At the r2SCAN+U level, Mg$_6$Ti$_2$O$_9$ in C2/m shows a formation energy per atom of -3.03 eV per atom.
At the r2SCAN meta-GGA level, ScF$_3$ in P$\bar{3}$m1 shows a formation energy per atom of -4.16 eV per atom. In the lab, ScF3 (Pm-3m) shows a formation enthalpy of -1611.7 kJ/mol (298.15 K).
At the r2SCAN meta-GGA level, MnGaSi in Pnma shows a formation energy per atom of -0.04 eV per atom.
According to r2SCAN meta-GGA, K$_2$O in C2/m has a formation energy per atom of -0.96 eV per atom. When K2O (Fm-3m) is measured, the formation enthalpy is -361.5 kJ/mol (constant-enthalpy free-energy fit from 298 K).
At the r2SCAN meta-GGA level, CdTi2Se4 in C2/m shows a formation energy per atom of -1.11 eV per atom.
According to r2SCAN meta-GGA, La$_2$NiSn$_6$ in Amm2 has a formation energy per atom of -0.57 eV per atom.
According to DFT (PBEsol), MnRhAl2 in I4/mmm has a formation energy per atom of -0.56 eV per atom.
At the r2SCAN meta-GGA level, Cs$_4$NaPbNS$_3$ in P$\bar{1}$ shows a formation energy per atom of -0.98 eV per atom.
At the r2SCAN meta-GGA level, SrC$_2$ in C2/m shows a formation energy per atom of -0.14 eV per atom. When SrC2 (tetragonal, I4/mmm) is measured, the formation enthalpy is -84.5 kJ/mol (298 K).
At the r2SCAN+rVV10 level, IrZn$_2$Sb in Cm shows a formation energy per atom of -0.26 eV per atom.
At the r2SCAN+rVV10 level, Cu$_2$Pd$_3$Te$_4$ in P1 shows a formation energy per atom of -0.17 eV per atom.
At the r2SCAN+rVV10 level, GaGeO$_4$(CO$_2$) in Pmmn shows a formation energy per atom of -1.43 eV per atom.
At the r2SCAN meta-GGA level, Mg$_2$Sc$_2$O$_5$ in Cmcm shows a formation energy per atom of -3.39 eV per atom.
At the r2SCAN meta-GGA level, RuGe$_2$ in C2/m shows a formation energy per atom of -0.23 eV per atom.
According to r2SCAN meta-GGA, AlSi$_6$ in R$\bar{3}$m has a formation energy per atom of 0.20 eV per atom.
At the r2SCAN+U level, Au5VO4 in P-1 shows a formation energy per atom of -0.81 eV per atom.
At the r2SCAN+rVV10 level, MgGe$_2$Bi$_2$ in P1 shows a formation energy per atom of -0.04 eV per atom.
At the r2SCAN meta-GGA level, Nb$_2$MoZn$_6$ in R$\bar{3}$m shows a formation energy per atom of -0.18 eV per atom.
At the r2SCAN meta-GGA level, Hf$_3$O in R$\bar{3}$c shows a formation energy per atom of -1.46 eV per atom.
According to PBE0, Sr$_2$CaHf$_3$(BO$_3$)$_6$ in R3 has a formation energy per atom of -3.08 eV per atom.
At the r2SCAN meta-GGA level, W$_2$N$_3$ in Cm shows a formation energy per atom of -0.56 eV per atom.
According to r2SCAN meta-GGA, Mg$_3$InN$_3$ in P6$_3$/mmc has a formation energy per atom of -0.60 eV per atom.
At the r2SCAN+rVV10 level, Zn$_5$CN$_2$ in P222$_1$ shows a formation energy per atom of -0.03 eV per atom.
According to r2SCAN+U, MgMnScO4 in P212121 has a formation energy per atom of -2.98 eV per atom.
At the r2SCAN meta-GGA level, GaSi3 in Pmna shows a formation energy per atom of 0.03 eV per atom.
According to r2SCAN meta-GGA, Sr4Ru2MoO12 in R-3 has a formation energy per atom of -2.32 eV per atom.
At the r2SCAN meta-GGA level, Mn2Au3 in I4/mmm shows a formation energy per atom of -0.33 eV per atom.
According to r2SCAN meta-GGA, Sc$_2$In$_2$N$_3$ in P$\bar{3}$m1 has a formation energy per atom of -0.88 eV per atom.
According to r2SCAN meta-GGA, Rb$_3$RhO$_2$ in P4$_1$2$_1$2 has a formation energy per atom of -1.03 eV per atom.
At the r2SCAN meta-GGA level, Na$_2$TcPb in P4/nmm shows a formation energy per atom of -0.10 eV per atom.
According to r2SCAN+rVV10, CoSi2Bi in P-1 has a formation energy per atom of -0.27 eV per atom.
At the r2SCAN+rVV10 level, ZnGeSb$_2$ in P2$_1$/c shows a formation energy per atom of 0.12 eV per atom.